(O2)AuF6 (P-1, triclinic); r2SCAN+rVV10; O local moment 0.29 Bohr magnetons
MnCoNi14 (Amm2, orthorhombic); DFT-r2SCAN; Mn local moment 3.45 Bohr magnetons; Co local moment 1.95 Bohr magnetons
SrCa2SbO6 (R-3, rhombohedral); DFT-r2SCAN; O local moment 0.16 Bohr magnetons
Y2TaNbSi2 (P-4m2, tetragonal); DFT-r2SCAN; Y local moment 0.22 Bohr magnetons; Ta local moment 0.03 Bohr magnetons; Nb local moment 0.04 Bohr magnetons
La4RhO7 (C2/m, monoclinic); DFT-r2SCAN; Rh local moment 0.60 Bohr magnetons
huntite-type GdCr3(BO3)4; r2SCAN+U; Gd local moment 6.90 Bohr magnetons; Cr local moment 2.44 Bohr magnetons
Y4Mg5 (I4/mmm, tetragonal); DFT-r2SCAN; Y local moment 0.06 Bohr magnetons
V4Cr2Ga3N3 (C2/c, monoclinic); DFT-r2SCAN; Cr local moment 2.28 Bohr magnetons
Ti4MnFe (P4/mmm, tetragonal); DFT-r2SCAN; Mn local moment -0.35 Bohr magnetons; Fe local moment -1.64 Bohr magnetons
Ti3V (Fm-3m); DFT-r2SCAN; V local moment 2.25 Bohr magnetons
Ba2Yb(BO3)2Cl (P2_1/m, monoclinic); DFT-r2SCAN; Yb local moment 0.93 Bohr magnetons
CuZnF4 (I-4, tetragonal); DFT-r2SCAN; Cu local moment 0.75 Bohr magnetons; F local moment 0.06 Bohr magnetons
Na2MnVSe4 (P2/m, monoclinic); DFT-r2SCAN; Mn local moment 3.99 Bohr magnetons; V local moment 1.95 Bohr magnetons
KPbPu2Cl8 (P2/m, monoclinic); r2SCAN+U; Pu local moment 5.12 Bohr magnetons
FeCo3 (P21/m); DFT-r2SCAN; Fe local moment 2.92 Bohr magnetons
NaAgRhCl6 (P-31c, trigonal); DFT-r2SCAN; Ag local moment 0.13 Bohr magnetons; Rh local moment 0.40 Bohr magnetons; Cl local moment 0.06 Bohr magnetons
NbFeP2 (Pnma, orthorhombic); DFT-r2SCAN; Nb local moment -0.03 Bohr magnetons; Fe local moment 1.96 Bohr magnetons
GaCr2O6 (P4_2/mnm, tetragonal); r2SCAN+U; Cr local moment 1.66 Bohr magnetons
BaLaMnSe4 (Cmcm); r2SCAN+rVV10; Mn local moment 3.73 Bohr magnetons
FeCo6Ge (P-6m2, hexagonal); DFT-r2SCAN; Fe local moment 2.93 Bohr magnetons; Ge local moment -0.05 Bohr magnetons
Ca2NiTa2O8 (C2/c); r2SCAN+U; Ni local moment 1.73 Bohr magnetons
Sr2RhRuO6 (R-3); DFT-r2SCAN; Rh local moment 0.22 Bohr magnetons; Ru local moment 1.45 Bohr magnetons; O local moment 0.13 Bohr magnetons
Ca3UZr2N6 (C2/m, monoclinic); DFT-r2SCAN; U local moment 0.87 Bohr magnetons
GdNiBC (P4/nmm); DFT-r2SCAN; Gd local moment 6.92 Bohr magnetons; C local moment -0.06 Bohr magnetons